Computed values

Compound  Space group  Theory  Remark  Maximum zone-center phonon frequency (no LO-TO splitting) [1/cm]
InBNSb  P3m1, trigonal  DFT (LDA)  without LO-TO splitting  865